Computed values

formula & space group & system & functional & result \\
\hline
Ag2S3 & Fdd2, orthorhombic & Bi atom occupying a S lattice site (BiS) & the study of a defect (r2SCAN+rVV10, against HSE06's band edges) & defect formation energy at mid-gap under the most favorable growth conditions 0.37 eV \\
Fe11Si5 & Pm-3m & (321) surface & DFT (r2SCAN) & specific surface energy 2.12 J/m^2 \\
AlPb7Li8K8F48 & P312, trigonal & - & DFT (r2SCAN) & mean atomic volume 16.1 A^3/atom \\
Sn3Zr5C & P63/mcm, hexagonal & (0001) slab & r2SCAN+rVV10 & specific surface energy 1.90 J/m^2 \\
Ni5MnP & P4/mmm, tetragonal & (001) slab & DFT (r2SCAN) & specific surface energy 2.01 J/m^2 \\
HfDy2O5 & Cmcm, orthorhombic & - & DFT (r2SCAN) & mean atomic volume 15.5 A^3/atom \\
SnNbTi & Cmcm, orthorhombic & - & DFT (r2SCAN) & theoretical density 7.69 g/cm^3; E_hull (compound itself excluded from the hull) 11 meV per atom; cohesion energy 5.11 eV per atom; total density of states (TDOS) at EF 0.50 per eV per atom \\
Pt3CaP & P4/nmm, tetragonal & - & DFT (r2SCAN) & theoretical density 12.38 g/cm^3; E_hull (compound itself excluded from the hull) -53 meV per atom; cohesion energy 5.47 eV per atom; total density of states (TDOS) at EF 0.46 per eV per atom \\
Y36TaW5O72 & P-1 & - & DFT (r2SCAN) & mean atomic volume 13.5 A^3/atom \\
AlLa3S6 & Cmc21, orthorhombic & - & hybrid DFT (HSE06) & calculated smallest valence-to-conduction band separation at the same k-point 3.09 eV; calculated band gap in the presence of spin-orbit coupling 3.09 eV; theoretical density 4.05 g/cm^3; E_hull (compound itself excluded from the hull) -3 meV per atom \\
Ga3Rh4Y & P4/mmm, tetragonal & - & DFT (r2SCAN) & mean atomic volume 15.0 A^3/atom \\
LaAuBi2 & P4/nmm & - & DFT (r2SCAN) & theoretical density 11.10 g/cm^3; E_hull (compound itself excluded from the hull) 66 meV per atom; cohesion energy 3.70 eV per atom; total density of states (TDOS) at EF 0.38 per eV per atom \\
Hg2Ag2BaO4 & P4/nbm, tetragonal & - & hybrid DFT (HSE06) & calculated smallest valence-to-conduction band separation at the same k-point 2.46 eV \\
FeMnZr & Cmcm, orthorhombic & - & DFT (r2SCAN) & bulk modulus B 78 GPa \\
ordered W0.25Mo0.75 & Fm-3m, cubic & interstitial F atom (F_i) & DFT (r2SCAN) & binding energy of a single interstitial F atom -1.66 eV; volume change on inserting one F atom 12.0 Å³; F-induced change in net cell magnetic moment (one atom added) 0.00 μ_B \\
OsLuB2 & Pnma, orthorhombic & - & DFT (r2SCAN) & theoretical density 13.50 g/cm^3; E_hull (compound itself excluded from the hull) -4 meV per atom; cohesion energy 6.89 eV per atom; total density of states (TDOS) at EF 0.34 per eV per atom \\